Computed values

According to r²SCAN+rVV10, a C atom (in C12H15HfS; bonded to 3 C and Hf; one of 2 alike) of the adsorbed product of the step O-Hf(MeCp)2(OMe)* + H2S → O-Hf(MeCp)2(SH)* + MeOH (earlier: Hf(MeCp)2Me(OMe) binds at O-H and loses Me as CH4) on hydroxylated α-cristobalite SiO₂(101) (single silanols, 4.9 OH/nm²) (0.61 nm⁻² coverage) (remark: the product may have lower forms) has a shortest bond length C-C of 1.41 Å, a longest bond length C-C of 1.49 Å, a bond length C-Hf of 2.54 Å and a height above the adsorbate-free surface's top heavy atom of 2.6 Å.